Computed values

crystal  symmetry  case  functional  remark  result  lab value
OsMnTa₂  P4/mmm  -  SOGGA  -  formation energy -0.27 eV per atom  -
C₁₂H₄F₄Cl₂O₂  P1̄  -  optPBE-vdW  -  volume 12.6 Å³ per atom  -
Al₂Co₈TiW  P3m1  -  EAM (force field)  without LO-TO splitting  highest zone-center phonon 398 cm⁻¹  -
Ag₆PNbS₈  P4̄m2  -  LDA  doubtful  electron effective mass 0.54 electron masses  -
Al4Ni3Ag  P-4m2  -  r2SCAN  -  density of states within about 0.2 eV of the Fermi level 0.329 states/eV per atom  -
Mg2CdSn3O6  Cm  -  vdW-DF2  -  electron effective mass 0.36 electron masses  -
Pt₃RuV₂Si₄  P4̄m2  at 15 GPa  PBEsol  -  volume 14.1 Å³ per atom  -
CsCl-type PdMn  -  -  HSE06  not the ground state  density of states within about 0.2 eV of the Fermi level 0.391 states/eV per atom; spin polarisation near the Fermi level -27.88 %; largest spin moment on one atom 4.496 μB  PdMn (CuAuI type, P4/mmm): ordered moment 4.4 μB (for Mn, 298 K, neutron diffraction)